Compound & System & Functional & Re(center)–O(ligand) distance [Å] & r(Re-C) [Å] & Minimum C-Re-O angle [degrees] & Widest C–Re–O angle [degrees] & O–Re–O interatomic angle [degrees] \\
\hline
gaseous ReO3Me & name: methyltrioxorhenium & ωB97X-D3(BJ) & 1.692 & 2.077 & 105 & 106 & 113 \\